DFT results

Zn₃Te₂Se (Cc, No. 9), vacant Zn site (Vac(Zn)), site at 0 0.08 0, multiplicity 4, Wyckoff letter a
functional: r2SCAN+rVV10 with HSE06 band edges
remark: further charges may be stable
transition level (1-/2+) above Ev: 0.08 eV
transition level (1-/2+) below Ec: 2.15 eV
double acceptor level (2-/1-) above Ev: 0.22 eV
double acceptor level (2-/1-) below Ec: 2.01 eV

ordered ZnSe₀.₂S₀.₈(001) slab (I4̄m2, No. 119), a half-occupied layer of Zn termination above S, Zn and Se, from the bulk band edges
functional: DFT-r2SCAN
IP: 5.7 eV

GaAgSeS(011) slab (I2₁2₁2₁, No. 24), Ag termination above Se, from the bulk band edges
functional: DFT-r2SCAN
conduction band minimum below the vacuum level: 4.3 eV

Ru₇Ta(0001) slab (P6̄m2, No. 187), TaRu₃ termination above 4 Ru and, on the other side, 4 Ru termination above TaRu₃
functional: DFT-r2SCAN
surface energy γ̄ (mean of top and bottom surfaces): 2.60 J/m^2
mean surface stress (fxx + fyy)/2 (tension positive): 3.1 N/m

Sn₂MgO₅ (Cmcm, No. 63), O self-interstitial (Oᵢ), at the allowed chemical potentials that minimize its formation energy
functional: r2SCAN with HSE06 band edges
formation energy at the VBM for charge state +2: 0.72 eV
formation energy at the VBM for charge state +1: 1.50 eV
formation energy at the VBM for charge state 0: 2.59 eV
formation energy at the VBM for charge state -1: 5.72 eV
formation energy at the VBM for charge state -2: 8.48 eV

TiBa₂S₄(100) slab (Pnma, No. 62), S (out of BaS) termination above Ba (out of BaS), Ba, 2 S, S, Ti, Ti, S, 2 S, Ba, BaS, BaS and Ba, from the bulk band edges
functional: DFT-HSE06
IP: 5.2 eV

HfO2 (Pca21), F on O's site next to Zr on Hf's site
functional: DFT-r2SCAN
lowest energy found relative to the nearest-neighbour configuration for defects 3.26 Å apart in charge state +1: 0.01 eV
lowest energy found relative to the nearest-neighbour configuration for defects 3.52 Å apart in charge state +1: 0.00 eV
lowest energy found relative to the nearest-neighbour configuration for defects 4.02 Å apart in charge state +1: -0.01 eV
lowest energy found relative to the nearest-neighbour configuration for defects 4.34 Å apart in charge state +1: -0.01 eV
lowest energy found relative to the nearest-neighbour configuration for defects 4.46 Å apart in charge state +1: 0.00 eV
lowest energy found relative to the nearest-neighbour configuration for defects 4.75 Å apart in charge state +1: -0.01 eV

CaAs2O6 (P-31m), (10-10) surface, ending in half a plane of CaO2 over As, from the bulk band edges
functional: DFT-r2SCAN
conduction band minimum below the vacuum level: 2.8 eV

ordered Mg₀.₉₃₇₅Zn₀.₀₆₂₅O (P4/mmm, No. 123), neutral vacant Zn site (Vac(Zn)), Zn-rich growth conditions
functional: DFT-r2SCAN
unrelaxed formation energy E_f: 7.21 eV

ordered Sn₀.₂₅Ge₀.₇₅O₂ (Immm, No. 71), vacant Ge site (Vac(Ge)), 2b (0, 0.5, 0.5)
functional: r2SCAN with HSE06 band edges
remark: further charges may be stable
E_ZPL (electron capture, initial charge -1): 1.78 eV
Franck–Condon shift for electron capture at charge -1: 0.42 eV
average phonon energy ⟨ħω⟩ for electron trapping at a defect of charge -1: 66 meV
Huang–Rhys factor S (lower bound, electron capture, q = -1): 6.3
classical NMP barrier (e⁻ capture, initial charge state -1): 1.11 eV
photoluminescence peak energy for radiative recombination of a conduction-band electron with the defect in charge state -1: 1.36 eV

Sr2SmSbO6 (P21/c), (001) surface, ending in O over 2 Sr and, on the other side, ending in 2 O over SmSb
functional: DFT-r2SCAN
surface energy γ̄ (mean of top and bottom surfaces): 1.17 J/m^2
E − E_VBM of occupied surface states: 0.55 eV
depth of empty surface states below the conduction band minimum: 1.17 eV
mean surface stress (fxx + fyy)/2 (tension positive): 0.9 N/m

AgGaTe2 (I-42d), Ag vacancy, in the growth that favours it most
functional: r2SCAN+rVV10 with HSE06 band edges
E_form (EF at midgap): -0.13 eV

YSi₃N₅ (P2₁2₁2₁, No. 19), interstitial H atom (Hᵢ), at the allowed chemical potentials that minimize its formation energy
functional: r2SCAN with HSE06 band edges
E_form (EF at midgap): 1.03 eV

(TiₓV₁₋ₓ)₂GeC (x = 0.75) (P6₃/mmc, No. 194), randomly mixed alloy
functional: DFT-r2SCAN
formation energy from the elements: -0.8 eV atom⁻¹

LaSb3O9 (Cmcm), Ni on Sb's site, site 8f at 0 0.38 0.59
functional: r2SCAN with HSE06 band edges
remark: further charges may be stable
E_ZPL (electron capture, initial charge 0): 2.30 eV
Franck–Condon shift for electron capture at charge 0: 0.92 eV
average phonon energy ⟨ħω⟩ for electron trapping at a defect of charge 0: 55 meV
Huang–Rhys factor S (lower bound, electron capture, q = 0): 16.8
classical NMP barrier (e⁻ capture, initial charge state 0): 0.51 eV
photoluminescence peak energy for radiative recombination of a conduction-band electron with the defect in charge state 0: 1.38 eV

Gd2S3-type Y₂O₃ (Pnma, No. 62), Mg-for-Y substitution (Mg(Y)), 4c position, (x, y, z) = (0.18, 0.25, 0.2)
functional: r2SCAN with HSE06 band edges
full width at half maximum of the emission band at 300 K for electron capture at charge 0: 0.74 eV

HfKS₂F (P2₁/m, No. 11), N-for-S substitution (N(S)), 2e site (0.68, 0.25, 0.97)
functional: r2SCAN with HSE06 band edges
remark: further charges may be stable
number of unpaired electrons per defect of charge +3: 0.00
number of unpaired electrons per defect of charge +1: 0.00
number of unpaired electrons per defect of charge 0: 1
number of unpaired electrons per defect of charge -1: 0.00

fergusonite LaNbO4 (C2/c), (11-1) surface, ending in O over La, from the bulk band edges
functional: DFT-r2SCAN
conduction band minimum below the vacuum level: 1.2 eV

Sn₈Ba₁₃Si₆As₂₂ (I4̄2m, No. 121), In-for-Sn substitution (In(Sn))
functional: r2SCAN+rVV10 with HSE06 band edges
remark: further charges may be stable
E_ZPL (electron capture, initial charge 0): 0.74 eV
Franck–Condon shift for electron capture at charge 0: 0.25 eV
average phonon energy ⟨ħω⟩ for electron trapping at a defect of charge 0: 18 meV
Huang–Rhys factor S (lower bound, electron capture, q = 0): 14.0
classical NMP barrier (e⁻ capture, initial charge state 0): 0.24 eV
photoluminescence peak energy for radiative recombination of a conduction-band electron with the defect in charge state 0: 0.49 eV

Ba₃Nb₂O₁₈P₄ (P1̄, No. 2), C-for-O substitution (C(O)), 2i site at (0.05, 0.19, 0.22), under the growth conditions most favorable for the defect
functional: r2SCAN with HSE06 band edges
remark: further charges may be stable
E_form (EF at midgap): 3.49 eV

InMnF₃(010) slab (P1̄, No. 2), 2 F termination above Mn
functional: r2SCAN+U+rVV10
surface energy: 0.4 J/m^2

tetradymite (Bi₂Te₂S) (R3̄m, No. 166), diffusion of interstitial Bi, ion charge: 3, path: the easiest
functional: HSE06 on a learned potential's paths
E_mig: 1.15 eV

AgC₆F₅(100) slab (Cmcm, No. 63), 2 F termination above 2 C, from the bulk band edges
functional: DFT-HSE06
conduction band minimum below the vacuum level: 3.2 eV

Si₂CN₄ (Aea2, No. 41), N self-interstitial (Nᵢ)
functional: DFT-HSE06
triple acceptor level (3-/2-) above Ev: 4.63 eV
triple acceptor level (3-/2-) below Ec: 1.16 eV

Hg₂MgS₃ (Imm2, No. 44), S self-interstitial (Sᵢ)
functional: r2SCAN+rVV10 with HSE06 band edges
triple donor level (2+/3+) above Ev: 0.01 eV
triple donor level (2+/3+) below Ec: 1.53 eV
transition level (0/2+) above Ev: 0.52 eV
transition level (0/2+) below Ec: 1.02 eV

SrC₂O₂N₂ (R3c, No. 161), S-for-N substitution (S(N)), 18b (0.02, 0.12, 0.64)
functional: DFT-HSE06
donor level (0/1+) above Ev: 3.86 eV
donor ionization energy (0/1+): 1.52 eV
acceptor ionization energy (1-/0): 5.10 eV
acceptor level (1-/0) below Ec: 0.28 eV

MoBi₂O₆ (Pca2₁, No. 29), neutral vacant Bi site (Vac(Bi)), under Bi-rich growth conditions, 4a site at x = 0.03, y = 0.08, z = 0.01
functional: DFT-r2SCAN
unrelaxed formation energy E_f: 8.96 eV
total magnetic moment change ΔM: 1 Bohr magnetons

wurtzite BeO (P63mc), B on Be's site next to Li on Be's site
functional: DFT-r2SCAN
metastable acceptor ionization energy (1-/0): 7.70 eV
metastable double acceptor level (2-/1-) above Ev: 6.62 eV
metastable triple acceptor level (3-/2-) above Ev: 8.56 eV

AlMgLa₃S₇ (P6₃, No. 173), La-on-Mg antisite defect (La(Mg)), at the allowed chemical potentials that minimize its formation energy
functional: r2SCAN with HSE06 band edges
remark: further charges may be stable
E_form (EF at midgap): 1.32 eV

CuAl(Te₁₋ₓSₓ)₂ (x = 0.625) (I4̄2d, No. 122), randomly mixed alloy
functional: DFT-HSE06
calculated band gap Eg: 2.2 eV

wülfingite (ZnO₂H₂), neutral vacant Zn site (Vac(Zn)), Zn-rich growth conditions
functional: DFT-r2SCAN
E_form: 5.8 eV

orthorhombic Sb₂Se₃ (Pnma, No. 62), Co-for-Sb substitution (Co(Sb)), 4c position, (x, y, z) = (0.36, 0.25, 0.96)
functional: r2SCAN+rVV10 with HSE06 band edges
triple acceptor level (3-/2-) above Ev: 1.40 eV
triple acceptor level (3-/2-) below Ec: 0.01 eV